First-principles data

r2SCAN meta-GGA run on Y3PdZn3 (space group Imm2, orthorhombic) finished: 44 component of the elastic stiffness tensor in Voigt notation = 29.8 GPa, 55 component of the elastic stiffness tensor in Voigt notation = 14.1 GPa, 66 component of the elastic stiffness tensor in Voigt notation = 39.4 GPa
r2SCAN meta-GGA run on CrFe3As4 (space group Pm) finished: 44 component of the elastic stiffness tensor in Voigt notation = 58.5 GPa, 55 component of the elastic stiffness tensor in Voigt notation = 92.8 GPa, 66 component of the elastic stiffness tensor in Voigt notation = 97.1 GPa, 15 component of the elastic stiffness tensor in Voigt notation = -0.6 GPa, 25 component of the elastic stiffness tensor in Voigt notation = 4.3 GPa, 35 component of the elastic stiffness tensor in Voigt notation = 1.2 GPa
r2SCAN meta-GGA run on Ca5Mg2 (space group R-3m, rhombohedral) finished: 11 component of the elastic stiffness tensor in Voigt notation = 45.5 GPa, 12 component of the elastic stiffness tensor in Voigt notation = 12.6 GPa, 13 component of the elastic stiffness tensor in Voigt notation = 6.5 GPa, 33 component of the elastic stiffness tensor in Voigt notation = 52.2 GPa, 44 component of the elastic stiffness tensor in Voigt notation = 8.7 GPa, 14 component of the elastic stiffness tensor in Voigt notation = 6.6 GPa
r2SCAN+rVV10 run on C7H14CuN4S2 (space group P21) finished: 46 component of the elastic stiffness tensor in Voigt notation = -0.5 GPa
r2SCAN meta-GGA run on BaCaCuO3 (space group C2/m, monoclinic) finished: 46 component of the elastic stiffness tensor in Voigt notation = 9.9 GPa
r2SCAN+rVV10 run on Th(SO4)(TeO3) (space group P2_1/c, monoclinic) finished: 46 component of the elastic stiffness tensor in Voigt notation = -8.1 GPa
r2SCAN meta-GGA run on SrAgIn4 (space group Cmcm, orthorhombic) finished: 11 component of the elastic stiffness tensor in Voigt notation = 76.9 GPa, 12 component of the elastic stiffness tensor in Voigt notation = 28.0 GPa, 13 component of the elastic stiffness tensor in Voigt notation = 42.1 GPa, 22 component of the elastic stiffness tensor in Voigt notation = 89.5 GPa, 23 component of the elastic stiffness tensor in Voigt notation = 23.1 GPa, 33 component of the elastic stiffness tensor in Voigt notation = 73.8 GPa
r2SCAN meta-GGA run on CsH2F3 (space group P212121) finished: 44 component of the elastic stiffness tensor in Voigt notation = 3.4 GPa, 55 component of the elastic stiffness tensor in Voigt notation = 4.6 GPa, 66 component of the elastic stiffness tensor in Voigt notation = 4.4 GPa
r2SCAN+rVV10 run on PS2 (space group P2_1, monoclinic) finished: 11 component of the elastic stiffness tensor in Voigt notation = 29.1 GPa, 12 component of the elastic stiffness tensor in Voigt notation = 0.5 GPa, 13 component of the elastic stiffness tensor in Voigt notation = 14.3 GPa, 22 component of the elastic stiffness tensor in Voigt notation = 35.3 GPa, 23 component of the elastic stiffness tensor in Voigt notation = 5.4 GPa, 33 component of the elastic stiffness tensor in Voigt notation = 28.9 GPa
r2SCAN meta-GGA run on NbAuGaAl (space group Pmmm) finished: 11 component of the elastic stiffness tensor in Voigt notation = 232 GPa, 12 component of the elastic stiffness tensor in Voigt notation = 111 GPa, 13 component of the elastic stiffness tensor in Voigt notation = 101 GPa, 22 component of the elastic stiffness tensor in Voigt notation = 243 GPa, 23 component of the elastic stiffness tensor in Voigt notation = 131 GPa, 33 component of the elastic stiffness tensor in Voigt notation = 232 GPa
r2SCAN meta-GGA run on La3Pt4Al2 (space group C2/m) finished: 46 component of the elastic stiffness tensor in Voigt notation = -7.9 GPa
r2SCAN meta-GGA run on MgTi2Pt9 (space group P4/mmm) finished: 11 component of the elastic stiffness tensor in Voigt notation = 351 GPa, 12 component of the elastic stiffness tensor in Voigt notation = 183 GPa, 13 component of the elastic stiffness tensor in Voigt notation = 183 GPa, 33 component of the elastic stiffness tensor in Voigt notation = 347 GPa, 44 component of the elastic stiffness tensor in Voigt notation = 127 GPa, 66 component of the elastic stiffness tensor in Voigt notation = 130 GPa
r2SCAN meta-GGA run on Ba2GeSi3O10 (space group P2_1, monoclinic) finished: 46 component of the elastic stiffness tensor in Voigt notation = -0.2 GPa
r2SCAN+U run on BaMgCoF6 (space group C2/c, monoclinic) finished: 44 component of the elastic stiffness tensor in Voigt notation = 33.0 GPa, 55 component of the elastic stiffness tensor in Voigt notation = 32.5 GPa, 66 component of the elastic stiffness tensor in Voigt notation = 24.3 GPa, 15 component of the elastic stiffness tensor in Voigt notation = 13.8 GPa, 25 component of the elastic stiffness tensor in Voigt notation = -14.1 GPa, 35 component of the elastic stiffness tensor in Voigt notation = -0.8 GPa
r2SCAN meta-GGA run on CaCuSn (space group Imm2, orthorhombic) finished: 44 component of the elastic stiffness tensor in Voigt notation = 34.8 GPa, 55 component of the elastic stiffness tensor in Voigt notation = 48.8 GPa, 66 component of the elastic stiffness tensor in Voigt notation = 34.5 GPa
r2SCAN+rVV10 run on stannite-type Cu2HgSnTe4 finished: 11 component of the elastic stiffness tensor in Voigt notation = 68.2 GPa, 12 component of the elastic stiffness tensor in Voigt notation = 43.0 GPa, 13 component of the elastic stiffness tensor in Voigt notation = 43.9 GPa, 33 component of the elastic stiffness tensor in Voigt notation = 68.8 GPa, 44 component of the elastic stiffness tensor in Voigt notation = 28.2 GPa, 66 component of the elastic stiffness tensor in Voigt notation = 28.0 GPa
r2SCAN meta-GGA run on MgNi6Al3 (space group P2_1/m, monoclinic) finished: 46 component of the elastic stiffness tensor in Voigt notation = 23.1 GPa
r2SCAN meta-GGA run on YRhIr (space group Imma, orthorhombic) finished: 11 component of the elastic stiffness tensor in Voigt notation = 312 GPa, 12 component of the elastic stiffness tensor in Voigt notation = 119 GPa, 13 component of the elastic stiffness tensor in Voigt notation = 157 GPa, 22 component of the elastic stiffness tensor in Voigt notation = 295 GPa, 23 component of the elastic stiffness tensor in Voigt notation = 143 GPa, 33 component of the elastic stiffness tensor in Voigt notation = 268 GPa
r2SCAN meta-GGA run on NbCo2Pt (space group P4/mmm, tetragonal) finished: 11 component of the elastic stiffness tensor in Voigt notation = 404 GPa, 12 component of the elastic stiffness tensor in Voigt notation = 182 GPa, 13 component of the elastic stiffness tensor in Voigt notation = 172 GPa, 33 component of the elastic stiffness tensor in Voigt notation = 347 GPa, 44 component of the elastic stiffness tensor in Voigt notation = 173 GPa, 66 component of the elastic stiffness tensor in Voigt notation = 164 GPa
r2SCAN meta-GGA run on GdMgPd (space group P-62m, hexagonal) finished: 11 component of the elastic stiffness tensor in Voigt notation = 97.3 GPa, 12 component of the elastic stiffness tensor in Voigt notation = 56.5 GPa, 13 component of the elastic stiffness tensor in Voigt notation = 65.5 GPa, 33 component of the elastic stiffness tensor in Voigt notation = 91.2 GPa, 44 component of the elastic stiffness tensor in Voigt notation = 33.0 GPa
r2SCAN meta-GGA run on BaZnGa (space group Imm2) finished: 44 component of the elastic stiffness tensor in Voigt notation = 14.9 GPa, 55 component of the elastic stiffness tensor in Voigt notation = 25.8 GPa, 66 component of the elastic stiffness tensor in Voigt notation = 12.9 GPa
r2SCAN meta-GGA run on Ba2SrTaO6 (space group P2_1/c, monoclinic) finished: 11 component of the elastic stiffness tensor in Voigt notation = 163 GPa, 12 component of the elastic stiffness tensor in Voigt notation = 96.6 GPa, 13 component of the elastic stiffness tensor in Voigt notation = 71.9 GPa, 22 component of the elastic stiffness tensor in Voigt notation = 143 GPa, 23 component of the elastic stiffness tensor in Voigt notation = 54.8 GPa, 33 component of the elastic stiffness tensor in Voigt notation = 180 GPa
r2SCAN meta-GGA run on Ca3Ga3Si2 (space group Cmcm) finished: 44 component of the elastic stiffness tensor in Voigt notation = 37.7 GPa, 55 component of the elastic stiffness tensor in Voigt notation = 47.9 GPa, 66 component of the elastic stiffness tensor in Voigt notation = 35.9 GPa
r2SCAN meta-GGA run on NiSbF (space group Pmmn, orthorhombic) finished: 44 component of the elastic stiffness tensor in Voigt notation = 11.4 GPa, 55 component of the elastic stiffness tensor in Voigt notation = 27.6 GPa, 66 component of the elastic stiffness tensor in Voigt notation = 66.7 GPa
r2SCAN meta-GGA run on CoSe5 (space group P2/m, monoclinic) finished: 44 component of the elastic stiffness tensor in Voigt notation = 27.6 GPa, 55 component of the elastic stiffness tensor in Voigt notation = 28.7 GPa, 66 component of the elastic stiffness tensor in Voigt notation = 36.3 GPa, 15 component of the elastic stiffness tensor in Voigt notation = 0.7 GPa, 25 component of the elastic stiffness tensor in Voigt notation = 19.8 GPa, 35 component of the elastic stiffness tensor in Voigt notation = 16.4 GPa
r2SCAN meta-GGA run on Y5AsS4 (space group Immm, orthorhombic) finished: 11 component of the elastic stiffness tensor in Voigt notation = 160 GPa, 12 component of the elastic stiffness tensor in Voigt notation = 29.1 GPa, 13 component of the elastic stiffness tensor in Voigt notation = 93.9 GPa, 22 component of the elastic stiffness tensor in Voigt notation = 233 GPa, 23 component of the elastic stiffness tensor in Voigt notation = 27.5 GPa, 33 component of the elastic stiffness tensor in Voigt notation = 163 GPa
r2SCAN+rVV10 run on La6Bi3Sb2Te (space group C2/m, monoclinic) finished: 46 component of the elastic stiffness tensor in Voigt notation = -9.3 GPa
r2SCAN meta-GGA run on SrRh2(SeO3)4 (space group P2/m, monoclinic) finished: 44 component of the elastic stiffness tensor in Voigt notation = 31.1 GPa, 55 component of the elastic stiffness tensor in Voigt notation = 45.4 GPa, 66 component of the elastic stiffness tensor in Voigt notation = 23.3 GPa, 15 component of the elastic stiffness tensor in Voigt notation = -10.3 GPa, 25 component of the elastic stiffness tensor in Voigt notation = 3.9 GPa, 35 component of the elastic stiffness tensor in Voigt notation = 4.5 GPa
r2SCAN meta-GGA run on BaCa6Mg (space group R-3m, rhombohedral) finished: 11 component of the elastic stiffness tensor in Voigt notation = 34.0 GPa, 12 component of the elastic stiffness tensor in Voigt notation = 9.3 GPa, 13 component of the elastic stiffness tensor in Voigt notation = 5.4 GPa, 33 component of the elastic stiffness tensor in Voigt notation = 34.3 GPa, 44 component of the elastic stiffness tensor in Voigt notation = 3.7 GPa, 14 component of the elastic stiffness tensor in Voigt notation = -5.1 GPa
r2SCAN+rVV10 run on C6H4BF3O2 (space group P-1, triclinic) finished: 11 component of the elastic stiffness tensor in Voigt notation = 17.5 GPa, 12 component of the elastic stiffness tensor in Voigt notation = 12.1 GPa, 13 component of the elastic stiffness tensor in Voigt notation = 13.0 GPa, 22 component of the elastic stiffness tensor in Voigt notation = 36.5 GPa, 23 component of the elastic stiffness tensor in Voigt notation = 1.9 GPa, 33 component of the elastic stiffness tensor in Voigt notation = 42.2 GPa
r2SCAN+rVV10 run on C4H8Br2O2Zn (space group P2_1/c, monoclinic) finished: 46 component of the elastic stiffness tensor in Voigt notation = 0.8 GPa
r2SCAN+rVV10 run on SnSbSe3 (space group R3m, rhombohedral) finished: 11 component of the elastic stiffness tensor in Voigt notation = 71.5 GPa, 12 component of the elastic stiffness tensor in Voigt notation = 43.5 GPa, 13 component of the elastic stiffness tensor in Voigt notation = 25.9 GPa, 33 component of the elastic stiffness tensor in Voigt notation = 41.5 GPa, 44 component of the elastic stiffness tensor in Voigt notation = 12.4 GPa, 14 component of the elastic stiffness tensor in Voigt notation = -6.7 GPa